First-principles data

With HSE06 on r2SCAN geometries, we obtain for an In atom (with a share of the trapped electrons; neighbours O at 2.18, 2.18, 2.18 and 2.31 Å; nearest metal In at 2.84 Å; 3.67 Å from the defect) at an O vacancy holding one H (charge -1; as H on metal; the missing O was bonded to 1 In, 1 Ga and 1 Zn; nearest metals Zn at 1.9 Å, Ga at 1.9 Å, In at 2.2 Å, Ga at 3.2 Å and In at 3.7 Å) in amorphous In-Ga-Zn oxide (In:Ga:Zn = 3:2:1) (remark: such values missed their lab check, which had only other elements; a learned potential made the glass; metals trap two of the electrons, and in HSE06 such forms are almost never as stable as charge +1) a quadrupole coupling constant C_Q of ¹¹⁵In of -268 MHz and a quadrupolar asymmetry of 0.32. Calculations on an In atom (neighbours O at 2.02, 2.10, 2.18 and 2.49 Å; H at 1.70 Å; nearest metal In at 3.19 Å; 1.7 Å from the defect) at an O vacancy with one H 2.3 Å away (charge -1; as H on metal; the missing O was bonded to 3 In and 1 Ga; the metals nearest to the vacant site are Ga at 1.8 Å, In at 2.1 Å, In at 2.3 Å, In at 2.7 Å and Zn at 3.0 Å) in amorphous In-Ga-Zn oxide (In:Ga:Zn = 3:1:2) with r2SCAN meta-GGA (remark: such values missed their lab check, which had only other elements; a learned potential made the glass; the structure isn't a minimum in HSE06; it may ionize in a larger cell; metals trap two of the electrons, and in HSE06 such forms are almost never as stable as charge +1; the sign means little, as η is near 1) yield a quadrupole coupling constant C_Q of ¹¹⁵In of -353 MHz and a quadrupolar asymmetry of 0.95.